Simulation summary

tetragonal BaPd2SnSb in P4/nmm, No. 129 / r2SCAN meta-GGA / width of the hyperbolic frequency range 0.00 eV / average interband ε₂ between 800 and 2500 nm 26
orthorhombic Hf3Zr5N2 in Ibam, No. 72 / r2SCAN meta-GGA / unscreened free-electron (Drude) plasma energy 3.25 eV / lowest bare plasma energy over all polarisations 2.36 eV / lowest-energy plasmon 16.60 eV / negative of the ratio of the real to the imaginary part of the permittivity at 633 nm 0.25 / percentage of solar radiation absorbed by an opaque slab 40 % / T_vis of a 10 nm film 30 %
orthorhombic CH3CsN2O in P2_12_12_1, No. 19 / r²SCAN+rVV10 / energy separation between the two highest valence bands 0.00 eV
KCo(HCO2)3 in P6322 / r²SCAN+U / principal component of the electric field gradient at the potassium site 1.86 ×10²¹ V/m² / asymmetry parameter of the electric field gradient at K 0.00 / unsigned quadrupole coupling constant (QCC) of K 2.71 MHz / highest ν_NQR(K) 1.36 MHz / principal component of the electric field gradient at the cobalt site 9.89 ×10²¹ V/m² / asymmetry parameter of the electric field gradient at Co 0.00